Within GGA-PBEsol, the band of the umbrella of CH3 bonded to two Zn (mixed with the umbrella of CH3 bonded to Ga; one mode per cell) at the reacting site after the step AlMe2* → AlMe* + Me* (earlier: AlMe3 monomer dissociates at its bond to Me) on pristine amorphous InGaZnO4 (computational cell 1.2 nm² in area) (remark: not checked against measurements; one small patch, and a learned potential made the glass; the product may have lower forms) is found to have an infrared intensity (per cell, field normal to the surface) of 5.9 km/mol.